PBEsol on rescaled r²SCAN geometries gives chlorine interstitial migration in Ru2Al3 (#139) (remark: not checked against measurements; reaching this path from the most stable site may cost more) a diffusion barrier in the (001) plane without zero-point correction of 1.64 eV and a migration energy Em within the (001) plane including r2SCAN ZPE of 1.62 eV.
r²SCAN+rVV10 on rescaled r²SCAN geometries gives carbon interstitial migration in TiAl (#123) (remark: not checked against measurements; run without spin, though r2SCAN would give the crystal moments; reaching this path from the most stable site may cost more) a diffusion barrier in the (001) plane without zero-point correction of 2.53 eV and a migration energy Em within the (001) plane including r2SCAN ZPE of 2.50 eV.
r2SCAN meta-GGA predicts that O migration by the interstitial mechanism in Ni2Al3 (P-3m1) (remark: not checked against measurements; a lower path may have been missed; reaching this path from the most stable site may cost more) has a diffusion barrier in the (001) plane without zero-point correction of 0.88 eV and a migration energy Em within the (001) plane including zero-point energy of 0.87 eV.
r²SCAN+rVV10 on rescaled r²SCAN geometries predicts that hydrogen interstitial migration in Ti2AlN (#194) (remark: not checked against measurements) has a diffusion barrier in the (001) plane without zero-point correction of 0.41 eV and a migration energy Em within the (001) plane including r2SCAN ZPE of 0.43 eV.